formula; space group; functional; result
Ca2Mn(BO3)2; P-1; r2SCAN+U; "mean atoms-in-molecules (AIM) basin volume for Ca 11.7 Å^3; mean atoms-in-molecules (AIM) basin volume for Mn 9.5 Å^3; mean atoms-in-molecules (AIM) basin volume for B 1.5 Å^3; mean atoms-in-molecules (AIM) basin volume for O 13.8 Å^3"
La2Ni3PtGe4; P-4m2; r2SCAN meta-GGA; "mean atoms-in-molecules (AIM) basin volume for La 20.4 Å^3; mean atoms-in-molecules (AIM) basin volume for Ni 14.5 Å^3; mean atoms-in-molecules (AIM) basin volume for Pt 22.1 Å^3; mean atoms-in-molecules (AIM) basin volume for Ge 17.4 Å^3"
Hf4Rh3Zn; I4/mmm; r2SCAN meta-GGA; "mean atoms-in-molecules (AIM) basin volume for Hf 14.0 Å^3; mean atoms-in-molecules (AIM) basin volume for Rh 22.9 Å^3; mean atoms-in-molecules (AIM) basin volume for Zn 16.1 Å^3"
Nb3Al2C; P4132; r2SCAN meta-GGA; "mean atoms-in-molecules (AIM) basin volume for Nb 15.5 Å^3; mean atoms-in-molecules (AIM) basin volume for Al 15.7 Å^3; mean atoms-in-molecules (AIM) basin volume for C 11.4 Å^3"